compound, system, functional, remark, Fermi-level-independent charge state in the band gap of amorphous InGaZnO4 [e]
"missing O atom near the interface of amorphous SiO2 with amorphous InGaZnO4, atomistic model 2", "site with 2 Ga, 1 In and 1 Zn neighbors in amorphous InGaZnO4, 6.4 Å away from interface 2", HSE, one site in one model; shallow levels aren't counted; includes a wider rearrangement of the stack; a lower structure may be missing, 2
an O vacancy with added 2 H near the interface of amorphous Al2O3 on amorphous InGaZnO4, 0.4 Å into the amorphous Al2O3 from interface 2, r²SCAN, one site in one model; shallow levels aren't counted; the passivant doesn't stay bonded at the defect; includes a wider rearrangement of the stack, 4
Sn_Ga near the a-HfO2/a-InGaZnO4 interface, distance from interface 1 into the amorphous InGaZnO4: 2.9 Å, HSE, one site in one model; shallow levels aren't counted, 1